| crystal | space group | system | method | remark | result | measured |
|---|---|---|---|---|---|---|
| O2* → 2 O* step over Rh(111) with ethylcyclopentadienyl (EtCp) preadsorbed at 1.9 ligands/nm² | - | simulation cell of 1.57 nm² in the surface plane | r2SCAN+rVV10//rev-vdW-DF2 | the same calculation in rev-vdW-DF2 missed its lab check on clean surfaces' barriers; the slab's lower magnetic state isn't used; the clean surface's value is doubtful; the clean surface's cell may differ in width | energy of the transition state less that on the clean surface, both relative to the gas -0.30 eV | - |
| reaction SiIN(CH3)2* → N(CH3)2* + SiI* on Si/Ti-terminated C54-TiSi2(131) (axes a < b < c) | - | - | optB88-vdW//rev-vdW-DF2 | the same calculation in rev-vdW-DF2 missed its lab check; a bond is so stretched that an adsorbate may be little more than its pieces; the barrier may be far too high, as the path may not begin at the reactant's lowest pose | activation barrier from the adsorbed reactant 1.75 eV | - |
| Σ17 (410)[001] STGB in CsCl-type NiAl | - | - | r2SCAN | not checked against measurements | work of separation 3.59 J/m² | - |
| amorphous phase of In-Ga-Zn-O with 1:4:1 cation stoichiometry | - | O atom (of a hydroxyl; neighbours Ga at 1.94 Å (which has 4 O), Zn at 2.04 Å (4 O); H at 0.970 Å; 0.97 Å from the defect) at interstitial H (charge +1; as a hydroxyl; nearest metals Ga at 2.5 Å, Zn at 2.5 Å, In at 3.0 Å, Ga at 3.4 Å and In at 3.4 Å) | LAK on r2SCAN geometries | such values missed their lab check; a learned potential made the glass | quadrupole coupling C_Q of ¹⁷O -6.14 MHz; field-gradient asymmetry η 0.52 | - |
| amorphous ternary oxide containing indium and zinc in a mole ratio of 1 to 1 | - | O atom (bonded to 1 In and 2 Zn at 1.90 to 2.11 Å), melt-quench model no. 3, without defects | r2SCAN | such values missed their lab check; a learned potential made the glass | quadrupole coupling C_Q of ¹⁷O 2.22 MHz; field-gradient asymmetry η 0.15 | - |
| B3 aluminum phosphide | - | Ti_Al | G0W0 from r2SCAN + r2SCAN relaxation energies | less sure for a partly filled d or f shell; not converged with the cell's size; not checked against measurements | transition level above valence band (+1/0) 1.51 eV | - |
| W monovacancy in a freestanding 2H-phase WS2 monolayer | - | - | r2SCAN+rVV10 | depends on the cell's size; not checked against measurements | formation energy when neutral (from bcc W) 6.78 eV; formation energy when neutral (W-rich) 6.78 eV; formation energy when neutral (S-rich) 4.23 eV | - |
| non-crystalline Ga2O3 | - | Ga atom (bonded to 5 O; 3.58 Å from the defect) at interstitial H (charge -1; as a hydroxyl; nearest metals Ga at 2.3 Å, Ga at 2.5 Å, Ga at 2.6 Å, Ga at 2.9 Å and Ga at 3.2 Å) | LAK on r2SCAN geometries | such values missed their lab check; a learned potential made the glass; metals trap two of the electrons, and in HSE06 such forms are almost never as stable as charge +1; includes a lasting rearrangement of the glass | quadrupole coupling C_Q of ⁷¹Ga -6.0 MHz | - |
| SF4⁻ formation by electron attachment to gas-phase SF4Br with loss of a neutral bromine atom | - | - | CCSD(T)//ωB97X-D3(BJ) | not checked against measurements; a species has a lower, rearranged form; the neutral has a lower form | thermochemical threshold energy at 0 K -2.33 eV | - |
| bare β-Si3N4(0001) | - | band of the C-H stretch of CH3 bonded to C (the 3rd highest in wavenumber of 3 such; one mode per cell) at the reacting site after the step Hf(NEtMe)4 → Hf(NEtMe)3* + NEtMe*, 1.5 nm² cell | PBEsol | such values missed their lab check in r2SCAN+rVV10; the product may have lower forms | harmonic wavenumber 2796 cm-1 | - |
| the gas-phase oxidative addition Ir(EtCp) + HI → IrH(EtCp)I | - | - | PBE0-D3(BJ)//ωB97X-D3(BJ) | the same calculation in ωB97M-V missed its lab check on activation energies; strong spin-orbit coupling is left out | activation enthalpy at 298 K (from separated reactants, triplet path) -107.9 kJ/mol | - |
| glassy phosphosilicate network of composition Si32P4O74 with 0.125 P atoms per Si | - | reaction Si-O + HF → Si-F + H-O of one molecule with one Si-O bond, for one 1.63 Å Si–O bond chosen for its low-energy transition state, attacked Si coordinated by 4 O, leaving O by 2 Si, Si–O–Si angle 127° | PBE0-D3(BJ) on r2SCAN+rVV10 geometries | the glass is a bond-switching model | calculated gap of the cell at Γ (before the molecule comes) 7.93 eV; calculated gap of the cell at Γ (with the molecule beside it, before it reacts) 7.93 eV; calculated gap of the cell at Γ (at the transition state) 7.86 eV; calculated gap of the cell at Γ (in the product) 7.89 eV | - |
| amorphous ternary oxide containing gallium and zinc in a mole ratio of 5 to 1 | - | O atom (bonded to 2 Ga and 1 Zn; 3.20 Å from the defect) at interstitial H (charge -1; as a hydroxyl; nearest metals Ga at 2.5 Å, Ga at 2.6 Å, Ga at 2.6 Å, Ga at 2.7 Å and Ga at 2.8 Å) | r2SCAN | not checked against measurements; a learned potential made the glass; metals trap two of the electrons, and in HSE06 such forms are almost never as stable as charge +1; without the cell's charged background, about 0.2 eV higher per unit of positive charge; with the core hole its sign may differ | initial-state O 1s binding-energy shift (relative to its element's mean in the defect-free film) 0.12 eV; initial-state O 1s binding-energy shift (relative to the same atom without the defect) 0.17 eV | - |
| In-doped wurtzite GaN with In on 16.7% of cation sites | - | film orientation (0001), +2% biaxial strain, Ga40In8N48 simulation cell, one quasi-random structure | r2SCAN+rVV10 | not checked against measurements | electromechanical coupling kt² 3.9 % | - |
| two-atom system of uncharged Na and Rh in free space | - | lowest state found, positive when the dipole vector (− to +) points toward Rh | scalar-relativistic r2SCAN | - | dipole moment (1.8 Å apart) -3.63 D; dipole moment (2 Å apart) -3.80 D; dipole moment (2.2 Å apart) -4.04 D; dipole moment (2.4 Å apart) -4.41 D | - |
| gas-phase reaction SiCl3OC(CH3)(CHC(CH3)(O)) → CH3CCC(CH3)O + SiCl3OH | - | - | RPBE//PBE0-D3(BJ) | not checked against measurements | reaction enthalpy at 298 K 84.6 kJ/mol | - |
| 4H-silicon carbide | - | P_Si–F_C complex, 4H polytype, charge +1, spin 1/2, on the hexagonal site of Si and the quasi-cubic site of C, about C1 symmetry, nucleus: Si with 4 C at 1.88 to 1.91 Å, 3.09 Å from the atom with the most spin | HSE06 | the isotropic part lacks core polarization | isotropic ²⁹Si hyperfine coupling a -20.4 MHz; axial ²⁹Si hyperfine coupling b (A∥ = a + 2b) -2.29 MHz | - |
| Hf0.5Zr0.5O2 (Pca2₁) doped with Ti at 6.25% of the cation sublattice | - | εxx = εyy = -2% referred to the polar phase's (001) plane, this phase's own lowest-energy orientation, one SQS realization, Hf15Zr15Ti2O64 | LDA | not checked against measurements | energy relative to the polar Pca21 film -22.6 meV per formula unit | - |
| wurtzite gallium nitride | - | H_i, in the q = +1 charge state | r2SCAN | rough, as an atom is too loosely held to be harmonic | on-site force constant of H (softest direction) 1.2 eV/Å²; on-site force constant of H (intermediate direction) 1.2 eV/Å²; on-site force constant of H (stiffest direction) 44.9 eV/Å² | - |
| cubic gallium arsenide | - | Si_i, charge state +2, free-carrier scattering neglected, defect concentration 1 × 10²⁰ cm⁻³, T = 300 K, RTA | PBEsol (partly with r2SCAN force constants) + T-matrix and Boltzmann transport | the same calculation in r2SCAN missed its lab check on dopants that give free carriers; the defect's scattering is probably a little low; from a small supercell, whose images affect the defect strongly | phonon frequency (below which 50% of the heat is carried) 1.2 THz; phonon mean free path (below which 50% of the heat is carried) 350 nm | - |
| zinc-blende gallium phosphide | No. 216 | C_P | DD-RSH-CAM + a hydrogenic model with r2SCAN's band mass | this method missed its lab check | transition level above valence band (0/-1) 0.06 eV; transition level below conduction band (0/-1) 2.25 eV | GaP (F-43m): defect level above the valence band 0.054 eV (for C, acceptor); GaP (zincblende, F-43m): defect level above the valence band 0.0543 eV (for C, shallow acceptor, P site) |
| two-atom system of uncharged N and Au in free space | - | lowest-energy state found, with respect to the isolated atoms | scalar-relativistic MP2 | not checked against measurements | interaction energy (1.8 Å apart) -1.385 eV | - |
| MgCu4Sn | No. 216 | relaxed using the r2SCAN functional | LAK | - | product ρλ of resistivity and mean free path (constant mean free path) 22.9 ×10⁻¹⁶ Ω m² | - |
| bare monoclinic ZrO2(-111) | - | F atom (in F5W; bonded to W, and to Zr of the surface; F-W 2.08 Å, F-surface Zr 2.14 Å) of reacted WF6 (split into F5W (on O and Zr) and F (on Zr)), coverage 0.75 per nm² | r2SCAN on r2SCAN+rVV10 geometries | other products may be lower | Bader charge of F (ground state) -0.70 e; Bader charge of F (with the core hole, counting its charge) 0.00 e; adsorbate's gain of Bader electrons with the core hole (which overstates the charge transfer) 0.24 | - |